Computed values

| crystal | space group | system | functional | remark | result |
|---|---|---|---|---|---|
| Cu1 In6 Rb1 | P4/mmm | (1 0 0) face, slab: large | RPBE | relaxed again to a volume 11% larger than its try's | Ead of H using RPBE 0.14 eV |
| Al7 Cu1 Sr2 | P-4m2 | - | r2SCAN | - | ρ 3.33 g/cc; decomposition energy (negative if stable) 43 meV/atom; cohesion energy 3.51 eV atom⁻¹; N(EF) 0.26 per eV per atom |
| Br3 Y2 | C2/m | (2 0 -1) face | band alignment in G0W0 (on r2SCAN's bands) | - | G₀W₀ ionisation potential (IP) 4.41 eV; E_vac − E_CBM (G0W0, most stable face) 3.03 eV |
| La1 O6 Sb1 Sn1 | P312 | - | HSE06 | - | calculated lowest direct bandgap 5.25 eV; calculated electronic band gap Eg with SOC included 5.11 eV; ρ 6.16 g/cc; decomposition energy (negative if stable) -14 meV/atom |
| C15 ZrCo2 | - | (1 0 0) face | BEEF-vdW, on RPBE's structures | - | energy of adsorption Ead of hydrogen at the BEEF-vdW level -0.68 eV; energy of adsorption Ead of sulfur at the BEEF-vdW level -3.12 eV; ΔE_H* − ΔE_S* from BEEF-vdW 2.44 eV |
| Cd3 Mg1 Te4 | P-43m | - | G0W0 from r2SCAN | - | calculated direct–fundamental quasiparticle gap difference (G₀W₀, electron–hole interaction neglected) 0.00 eV |
| C3 Mo2 V2 | C2/m | - | r2SCAN | - | electron mean free path–resistivity product λρ_0 11.4 10⁻¹⁶ Ω m²; best-axis ρλ product 7.6 10⁻¹⁶ Ω m²; worst-axis ρλ product 16.3 10⁻¹⁶ Ω m²; signed spin polarisation of the current (majority +, minority −) 0.00 % |
| calcium ferrite-type NaScTiO4 | - | - | r2SCAN+rVV10 | - | ΔHf -3.28 eV atom⁻¹ |
| Li3 Pt1 | Fm-3m | neutral platinum vacancy defect (Vac_Pt) | r2SCAN | - | vacancy-induced Δμ_tot 0.00 μ_B |
| Ga1 La2 Se1 | Cmcm | - | r2SCAN | - | ρ 6.17 g/cc; decomposition energy (negative if stable) 30 meV/atom; cohesion energy 4.78 eV atom⁻¹; N(EF) 0.55 per eV per atom |
| BaTe2O6 | Cmcm | - | r2SCAN+rVV10 | - | magnetic moment per atom 0.00 μ_B/atom |
| Al1 Ga3 O6 | P-1 | substitutional molybdenum impurity at the aluminum site (Mo_Al) | the study of a defect in HSE06 (with r2SCAN's lattice and size correction) | - | HSE06 donor charge transition level below the conduction band minimum 0.85 eV; depth of the deepest CTL from the closest band edge (HSE06 hybrid functional) 1.93 eV |